Computed values

Crystal; Symmetry; System; Theory; Remark; Result
IrSi; Pnma; P interstitial, energetically most favorable site, P dislodges Si and takes its place, 6 Ir and 2 Si around P, host Si moved off regular sites; r²SCAN; -; "Bader charge of P 0.10 e; Bader volume of P 12.0 Å³"
breaking of the Si-N bond by H2F3⁻(aq) in SiN_x modeled as the cluster Si(NH2)(OH)2-N(SiH3)2; -; associative attack at 1 molar etchant, with 3 more water molecules included explicitly; r2SCAN-D4/SMD//B3LYP-D4; "this method missed its lab check; the change with temperature is unreliable; probably overstates the barrier, as another protonated group would leave first; ωB97M-V's Si-N barriers are far below those from measured etch rates"; log10 of the Eyring rate per bond in s⁻¹ (80 °C, 1 mol/L of etchant) 8.6
non-crystalline Ga2O3; -; "O atom (bonded to 3 Ga; 3.81 Å from the defect) at an O vacancy holding two H (charge +2; as one H on metal and a hydroxyl; the missing O was bonded to 3 Ga; nearest metals Ga at 1.8 Å, Ga at 1.9 Å, Ga at 2.3 Å, Ga at 3.0 Å and Ga at 3.7 Å)"; LAK on r2SCAN geometries; "such values missed their lab check; a learned potential made the glass"; quadrupole coupling C_Q of ¹⁷O 6.03 MHz
α-cristobalite SiO2(101) with 2.4 OSiMe3 and 2.4 OH per nm²; -; "C atom (in a molecule with no bond to the surface; bonded to H, C and N; 0.5 Å above the adsorbate-free surface's top heavy atom) of intact adsorbed imidazole, coverage 0.61 per nm²"; HSE06 ΔSCF on r2SCAN+rVV10 geometries; "not checked against measurements; one of several forms of this termination"; core-level C 1s binding-energy shift (relative to C bonded to H, C and N in gaseous imidazole, 1.37 and 1.37 Å from its heavy neighbours) -0.54 eV
gas-phase DI process e⁻ + Mn(CF3)(CO)5 → 2e⁻ + Mn(CO)5⁺ + CF3; -; -; PBE0-D3(BJ)//ωB97X-D3(BJ); not checked against measurements; thermochemical threshold energy at 0 K 9.75 eV
gaseous Nb(OMe)3; -; name: trimethoxoniobium; CCSD(T)//ωB97X-D3(BJ); "not checked against measurements; spin-contaminated"; "adiabatic electron affinity 0.04 eV; anion vertical detachment energy 0.51 eV"
bilayer of GaSe-type Ga2SSe (Se-Ga-Ga-S from the bottom) on SnS2 sliding from AbC AccA to AbC BaaB stacking; -; bottom-up stacking notation, uppercase anions, strained into a commensurate 1×1 cell; LDA; "not checked against measurements; the LDA lacks long-range dispersion"; interlayer binding energy (in AbC AccA stacking) 10.16 meV/Å²
gas-phase reaction Ru(chd)(CO)2 + Si(OH)(NH2)3 → RuH(OSi(NH2)3)(chd)(CO)2; -; "second reactant: a molecular model of a silanol on nitride; surface modeled: silicon nitride; chd: 1,3-cyclohexadiene"; ωB97M-V//ωB97X-D3(BJ); "not checked against measurements; the new group bends back onto the metal, which a surface may not allow"; "reaction enthalpy at 298 K -67.4 kJ/mol; Gibbs energy of reaction at 100 °C and 1 bar 6.5 kJ/mol; Gibbs energy of reaction at 200 °C and 1 bar 27.7 kJ/mol; Gibbs energy of reaction at 300 °C and 1 bar 49.1 kJ/mol; Gibbs energy of reaction at 400 °C and 1 bar 70.5 kJ/mol"